a-SiO2 surface, OH coverage 4.1 nm⁻², etch step (*O)2Si(OH)2 + HF(g) + H2O(g) → (*O)SiF(OH)2 + *OH + H2O(g) (HF breaking the Si-O back bond, with H2O as the proton's relay), at one SiO₄ unit with initial-state Si–O distances of 1.60, 1.63, 1.64 and 1.64 Å, lateral cell area 1.45 nm²
functional: r2SCAN+rVV10
remark: this method missed its lab check on barriers; one patch of a glass that a learned potential made; one site of one small amorphous model; the surface is metastable, as it has a lower form
activation energy E_a, referenced to the adsorbed state: 0.75 eV
TS energy relative to separated reactants: -0.66 eV
reverse activation barrier relative to the adsorbed products: 0.58 eV

(001)-oriented monoclinic HfO2 on amorphous SiO2, O atom (bonded to 1 Si at 1.80 Å and 2 Hf at 2.03 to 2.12 Å; 3.4 Å from the defect's centre; at the interface) at an O vacancy (charge -2; 3.4 Å into the monoclinic HfO2 from the interface) in a stack
functional: HSE06 ΔSCF
remark: atoms' shifts narrowly missed their lab check; one small model of the interface
E_B(O 1s, with defect) − E_B(O 1s, same atom without defect): -0.06 eV

W2C (P-31m, #162), Hf diffusion via vacancies, at a W lattice site with a paired W vacancy, rich limits bounded by the pure elements or by spontaneously forming vacancies, no competing compounds included
functional: RPBE on r2SCAN geometries
remark: the same calculation in r2SCAN missed its lab check; diffusion in real samples may be far faster
E_a for diffusion, equilibrium c_v, W-rich: 4.32 eV
E_a for diffusion, equilibrium c_v, C-rich: 4.27 eV

an N vacancy with added H near the interface of Al2O3 on Al0.25Ga0.75N(0001), 1.5 Å into the Al0.25Ga0.75N from interface 1, the Ga face, (0001), of Al0.25Ga0.75N against Al2O3
functional: HSE06 hybrid DFT
remark: one site in one model; its depth differs with its charge; this method missed its lab check
isotropic hyperfine coupling constant A_iso of the 69Ga nucleus with the most spin density, charge state -1: 2324.1 MHz

SiO2/Si3N4, N dangling bond (backed by two Si) (charge -1; 4.4 Å into the amorphous Si3N4 from the interface; nearest its centre are N at 0.0 Å, Si at 1.6 Å and Si at 1.6 Å) in a stack
functional: PBEsol on HSE06 geometries
remark: atoms' shifts narrowly missed their lab check; one small model of the interface
defect-induced Si 2p BE shift in the initial-state approximation (one atom, 3.4 Å from the defect center): -0.61 eV

SnO2 with an amorphous structure, reaction Sn-O + H2O → Sn-OH + H-O of one molecule with one Sn-O bond, lowest of all such bonds tested
functional: r2SCAN+rVV10
remark: this method missed its lab check on reaction energies; a learned potential made the glass; the search is unsure in glasses with a metal; the attacked bond doesn't fully break
product-state energy with the free molecule plus empty glass as the zero of energy (negative = more stable): -1.64 eV

a-BN (sp²), reaction B-N + HBr → B-Br + H-N of one molecule with one B-N bond, transition-state structure, one representative bond of initial length 1.44 Å between the attacked B (bound to 3 N) and the departing N (bound to 3 B, at 110° and 119° to the bond)
functional: r2SCAN+rVV10
remark: the glass is a bond-switching model; the highest of 3 saddles
ν_imag (rest of the glass frozen): 307 1/cm
internuclear distance r between the attacked boron and the leaving nitrogen: 1.48 Å
distance between the attacked B and the Br of the molecule: 3.09 Å
Br–H distance (Br from the molecule, H the transferred atom): 1.59 Å
distance between the leaving-group nitrogen and the transferring hydrogen: 1.50 Å

the reaction H2O2* → 2 OH* on Ir(111) precovered with 2.9 PF3 per nm², 1.03 nm² cell
functional: RPBE//rev-vdW-DF2
remark: not checked against measurements
reaction energy at infinite separation of the adsorbed species: -1.88 eV

OH⁻-mediated In–P bond scission in the InP model cluster In(OH)2(H2O)-PH2 in water, 6 extra explicit H2O, [etchant] = 1 M, hydrolysis pathway
functional: ωB97M-V/C-PCM//B3LYP-D4
remark: this method missed its lab check; the metal has fewer neighbors than in many solids, so may react far more easily than its film; the metal may hold too few waters; ωB97M-V's barriers on metals are below measured ones
overall free-energy barrier ΔG‡ (25 °C, largest climb from the reactants or any earlier minimum): 98.5 kJ/mol
log10 of the reaction rate per bond in 1/s from the Eyring equation at 25 °C with 1 M etchant: -4.5

amorphous InGaZnO4 slab bearing 6.9 OH per square nanometer of surface, band of the O-H stretch of OH bonded to Hf and In (one mode per cell) at the reacting site after the step O-HfCl3* + H2O → O-HfCl2(OH)* + HCl (earlier: HfCl4 binds at O-H and loses Cl as HCl), lateral cell size 1.2 nm²
functional: rev-vdW-DF2
remark: such values missed their lab check in r2SCAN+rVV10; one small patch, and a learned potential made the glass; other bonds also changed, which the equation doesn't show; the product may have lower forms
harmonic frequency ω: 3631 1/cm

wurtzite GaN (P63mc), Fe on Ga's site next to Si on Ga's site, charge +1, spin 5/2, about C1 symmetry, nucleus: Ga with 4 N at 1.94 to 1.96 Å, 3.19 Å from the atom with the most spin
functional: PBEsol on HSE06 geometries
nuclear quadrupole coupling constant (NQCC) of gallium-69: 5.04 MHz
integrated spin magnetization in the atom's Voronoi volume: 0.014 electrons

reaction 1/2 Co2(CO)8(g) + 4 H2O2(g) → Co(s) + 4 CO2(g) + 4 H2O(g)
functional: optB88-vdW//rev-vdW-DF2
remark: this method missed its lab check, putting depositions too far uphill
electronic reaction energy ΔE_r: -13.49 eV
Gibbs free energy of reaction at 200 °C and 1 bar partial pressure of each gas: -15.54 eV
Gibbs free energy of reaction at 300 °C and 1 bar partial pressure of each gas: -15.96 eV
Gibbs free energy of reaction at 400 °C and 1 bar partial pressure of each gas: -16.36 eV

AlN(0001), with NH2 on three in four of the top Al atoms and NH3 on the rest, after adsorbing 2.0 HCl per nm², reaction HCl(g) → HCl(surface, split or whole), 1.00 nm² cell
functional: RPBE//r2SCAN+rVV10
remark: not checked against measurements; a rebuilt layer, which a real surface needn't reach; the polar slab has an unscreened field
mean energy of reaction for building up this coverage from zero: -1.20 eV
interval-averaged reaction energy (coverage from 1.0/nm² to the current coverage): -1.13 eV

In-Ga-Zn oxide (amorphous, 10:1:1 metal atomic ratio), O atom (neighbours Ga at 1.88 Å (which has 4 O), In at 2.17 Å (5 O), Zn at 2.25 Å (4 O), In at 2.33 Å (6 O); 2.38 Å from the defect) at an O vacancy holding one H (charge +1; as H on metal; the missing O was bonded to 2 Ga and 1 Zn; nearest metals Ga at 1.8 Å, Zn at 1.9 Å, Ga at 2.8 Å, Ga at 3.2 Å and In at 3.5 Å)
functional: LAK on r2SCAN geometries
remark: such values missed their lab check; a learned potential made the glass
¹⁷O quadrupole coupling constant (C_Q): 1.98 MHz
asymmetry parameter of the nuclear quadrupole interaction: 0.78

CoSi2 (Fm-3m, #225), Os_i diffusion
functional: r2SCAN meta-GGA
Q_B(Os, TS) from Bader charge analysis: -1.57 e
μ(Os) at the transition state: 0.04 Bohr magnetons
relaxation volume ΔV_rel at the transition state: 15.0 Å^3
closest Os-Si contact in the saddle-point configuration: 2.29 Å
closest Os-Co contact in the saddle-point configuration: 2.82 Å

sapphire (Al2O3), O-site C next to Al-site Y, charge 0, spin 1, about C1 symmetry, nucleus: Y with 5 O at 2.06 to 2.33 Å and 1 C at 2.35 Å, part of the defect, 2.35 Å from the atom with the most spin
functional: HSE06 hybrid DFT
remark: the isotropic part lacks core polarization
isotropic hyperfine constant a of yttrium-89: -31.7 MHz
A_dip(⁸⁹Y) (A∥ = A_iso + 2A_dip): -4.94 MHz

ZrSi2 (Cmcm, #63), Be diffusion via vacancies, substitutional on the Si site, bound to V_Si, lattice parameters c < a < b
functional: r2SCAN meta-GGA
remark: not checked against measurements
impurity–vacancy binding energy (positive if attractive): -0.27 eV

NiSi (Pnma, #62), tin atoms randomly occupying silicon lattice sites, defect-to-lattice-site ratio 3.1:100, corresponding to 6% of the silicon positions
functional: GGA-PBEsol
typical nearest-neighbor distance d(Sn–Sn): 4.58 Å
typical interatomic distance from tin to the closest silicon atom: 2.80 Å
typical interatomic distance from tin to the closest nickel atom: 2.44 Å
typical nearest-neighbor distance d(Si–Si): 2.65 Å
typical interatomic distance from silicon to the closest nickel atom: 2.27 Å
typical nearest-neighbor distance d(Ni–Ni): 2.62 Å

Br-doped wurtzite CdS (P6₃mc) with 6.25% of the S sites replaced by Br (1.2×10²¹ cm⁻³), without spin-orbit coupling, r2SCAN+rVV10 cell size and shape kept as before doping, periodically spaced neutral dopants
functional: LAK on r2SCAN geometries
remark: not checked against measurements
electron–dopant scattering potential (rms matrix element × cell volume) for states 0.47 Å⁻¹ apart and 0.85 eV from the band edge: 62 eV Å³

α-PbO2-type TiO2 with 1 Zn for Ti and 2 Ta for Ti in 16 formula units, lowest arrangement found, stress-free
functional: HSE06 on r2SCAN+rVV10 geometries
remark: the same calculation in r2SCAN+rVV10 missed its lab check; the rutile cell can't hold a distortion that may lower it; these methods wrongly put other TiO2 phases below rutile; the α-PbO2-type cell's phonons weren't tested
energy relative to rutile: -10.8 meV per formula unit

MoO2I2* on CO-precovered Mo(321), 7.2 CO nm⁻², simulation cell of 1.11 nm² in the surface plane
functional: RPBE//rev-vdW-DF2
remark: the same calculation in rev-vdW-DF2 missed its lab check on clean surfaces; the layer rearranges into a higher form than its reference, and a lower one may exist; it may split as it lands
chemisorption or physisorption energy (negative if bound): -2.16 eV
adsorption energy penalty vs. the clean surface (positive = weaker binding): 2.64 eV

O vacancy near the SiO2/Al0.25Ga0.75N interface, polar faces of Al0.25Ga0.75N, 1.8 Å into the amorphous SiO2 from interface 2, the N face, (000-1), of Al0.25Ga0.75N against SiO2, at a site bonded to 1 Ga + 1 Si, Fermi level at the VBM of Al0.25Ga0.75N, against O2 molecules
functional: HISS
remark: one site in one model; not checked against measurements
E_form(q = 0): 4.27 eV

amorphous gallium-zinc oxide (1:5 Ga:Zn), Zn atom (bonded to 4 O at 1.90 to 2.03 Å) (the higher in coupling of 2 such), quenched structure 4, no defects
functional: r2SCAN meta-GGA
remark: such values missed their lab check; a learned potential made the glass
⁶⁷Zn NMR quadrupolar coupling parameter C_Q: 17.8 MHz
asymmetry parameter of the nuclear quadrupole interaction: 0.53

F_i near the a-HfO2/a-InGaZnO4 interface, 5.0 Å into the amorphous InGaZnO4 from interface 2, bonded to 1 In + 1 Zn at charge -1, Fermi level at the VBM of amorphous InGaZnO4, against F2 molecules
functional: HISS
remark: one site in one model; not checked against measurements
E_form(q = -1): 0.26 eV

zinc-blende CdTe (F-43m), interstitial H, net spin 1 μB at charge 0 and 0 μB at charge -1
functional: r2SCAN meta-GGA
remark: one charge is never the lowest (negative U); one vibration describes it poorly; such barriers missed their lab check, and real ones can be far lower
electron capture barrier E_b (classical, CCD, initial charge state q = 0): 0.57 eV

Ru (P63/mmc, #194), S at a vacancy trap site
functional: r2SCAN meta-GGA
remark: not checked against measurements; the small cell strains the interstitial, raising its energy
common logarithm of the vacancy content per matrix atom that puts half of the S in S–vacancy complexes at 100 °C: -68.5
common logarithm of the vacancy content per matrix atom that puts half of the S in S–vacancy complexes at 400 °C: -38.8
common logarithm of the vacancy content per matrix atom that puts half of the S in S–vacancy complexes at 800 °C: -25.1

bilayer of H-MoSTe (S-Mo-Te from the bottom) on H-MoSTe (Te-Mo-S from the bottom) sliding from AbA BaB to AbA CbC stacking, anion positions in capital letters, lowest atomic plane first
functional: rev-vdW-DF2
remark: not checked against measurements
lattice parameter fixed to that of the isolated monolayer: 3.342 Å

the aqueous cleavage of the Hf-O bond of Hf(OH)3-OHf(OH)3 (a cluster model of HfO2) by water, 4 further explicit waters, in pure water, hydrolysis
functional: ωB97M-V/SMD//B3LYP-D4
remark: this method missed its lab check; the metal has fewer neighbors than in many solids, so may react far more easily than its film; the metal may hold too few waters; ωB97M-V's barriers on metals are below measured ones; forms with a further bridge, which can be much lower, were left out
overall free-energy barrier ΔG‡ (25 °C, largest climb from the reactants or any earlier minimum): 56.8 kJ/mol
log10 of the per-bond transition state theory rate in s⁻¹ at 25 °C in pure H2O: 2.8

Au (Fm-3m, #225), C interstitial at the (1/2)⟨110⟩ dislocation of 60° character, b = 1/2⟨110⟩, ξ ∥ ⟨110⟩, (111) glide plane, defect repeated periodically every 8.7 Å along the line
functional: GGA-PBEsol
shortest interatomic distance to C at the core: 2.05 Å
Löwdin atomic charge of C at the dislocation core: -1.02 e
distance of the lowest-energy site from the dislocation core centre: 2.6 Å
excess Voronoi volume of its most stable site in the clean dislocation core: 2.9 %

thermal ALD of Cu on Cu(111) using Cu(acac)2 and HCHO, doses: 10 Pa for 2 s then 100 Pa for 10 s, with 5 s purges, acac: acetylacetonate
functional: a mean-field microkinetic model on r2SCAN+rVV10//rev-vdW-DF2 (worse than guessing on published processes)
remark: this model missed its lab check; the precursor already loosens a ligand as it lands; the model has no sink for the precursor's carbon, so any that stays limits growth; self-limited growth, with solid C favoured; the cycles swing, perhaps falsely, and their mean is taken
net areal density of Cu atoms added per cycle at 400 °C: 0.74 atoms/nm²

GaAs, As-site Se next to a Ga vacancy, charge -1, spin 1/2, about Cs symmetry, nucleus: Se with 3 Ga at 2.48 Å, part of the defect, 3.8 Å from the atom with the most spin
functional: HSE06 hybrid DFT
remark: probably depends on the cell's size; the isotropic part lacks core polarization; in a test radical the isotropic part was over 25% off the all-electron value
isotropic ⁷⁷Se hyperfine coupling constant: -7.25 MHz
⁷⁷Se dipolar hyperfine constant T (A∥ = A_iso + 2T): 2.42 MHz

thermal atomic layer deposition of ZrAl3 on the Al-terminated (110) surface of D0₂₃ ZrAl3 using sequential ZrCl4, Al(CH3)3 and H2 pulses, doses: 10 Pa for 2 s then 100 Pa for 10 s then 100 Pa for 10 s, with 5 s purges
functional: a mean-field microkinetic model on RPBE//rev-vdW-DF2 (worse than guessing on published processes)
remark: this model missed its lab check; saturation is unsure, as dense layers rebuild the surface; the cycles deposit an excess of the co-reactant's metal, with solid C favoured; the co-reactant alone keeps depositing its own metal
net areal density of Al atoms added per cycle at 400 °C: 23 atoms/nm²
net areal density of Zr atoms added per cycle at 400 °C: 0.00 atoms/nm²